Relaxed structures from a DFT study of the aqueous cleavage of the Si-N bond of Si(NH2)F2-N(SiH3)2 (a cluster model of silicon nitride) by water (helped by H3PO4); 3 further explicit waters

They can include metastable forms and fragments. Learned potentials proposed many of the starting structures.

An intermediate (2 F, 19 H, 2 N, 8 O, 1 P and 3 Si atoms, singlet), relaxed in B3LYP-D4 in a continuum of water:
35
pbc="F F F"
N 0.215 -1.493 -2.625
Si 0.356 -0.037 -1.372
F 0.327 1.043 -2.658
F 2.038 -0.159 -1.466
N 0.548 1.451 -0.126
Si 2.199 1.608 0.608
Si -0.111 3.023 -0.748
O 0.449 -1.194 0.02
O -3.12 0.535 0.488
P -2.559 -0.646 -0.434
O -1.963 -1.739 0.456
O -3.656 -1.052 -1.358
O -1.361 0.009 -1.225
O -1.453 -1.337 3.102
O 2.343 -2.927 0.343
O -1.146 1.178 2.185
H -0.462 -1.277 -3.364
H -1.68 -1.57 2.167
H 2.055 2.621 1.68
H 2.608 0.321 1.193
H 3.135 2.111 -0.414
H 0.889 3.614 -1.658
H -0.263 3.885 0.446
H -1.418 2.816 -1.388
H -0.461 -1.578 0.304
H -0.064 1.234 0.692
H -2.448 0.869 1.146
H -0.099 -2.368 -2.192
H 1.106 -1.698 -3.088
H -0.649 -1.84 3.301
H 1.206 -1.858 0.122
H 3.086 -2.545 0.838
H 2.728 -3.212 -0.502
H -1.213 1.89 2.838
H -1.159 0.321 2.687

An intermediate (2 F, 19 H, 2 N, 8 O, 1 P and 3 Si atoms, singlet), relaxed in B3LYP-D4 in a continuum of water:
35
pbc="F F F"
N -1.825 -2.342 0.028
Si -0.271 -1.581 0.167
F 0.496 -3.069 0.499
F 0.607 -1.454 -1.217
N 0.369 -0.83 1.603
Si -0.344 0.615 2.266
Si 1.687 -1.612 2.436
O -0.826 4.142 0.009
O -2.137 2.193 -1.039
P -1.325 0.943 -1.488
O 0.007 1.396 -2.139
O -2.196 0.296 -2.587
O -1.092 0.032 -0.294
O -2.335 -2.217 -2.686
O 3.65 -0.282 -0.762
O 1.997 1.853 -0.68
H -2.183 -2.427 -1.714
H -2.642 -1.776 0.254
H -1.824 0.573 2.27
H 0.103 1.86 1.589
H 0.099 0.719 3.68
H 2.788 -1.975 1.506
H 2.247 -0.638 3.407
H 1.291 -2.823 3.195
H -0.258 4.574 -0.65
H -0.212 3.791 0.676
H -1.601 2.959 -0.621
H 0.827 1.573 -1.51
H -1.915 -3.266 0.448
H -3.238 -2.511 -2.883
H -2.258 -0.748 -2.659
H 3.427 -0.974 -0.118
H 4.573 -0.055 -0.568
H 2.603 1.065 -0.653
H 1.707 1.997 0.235
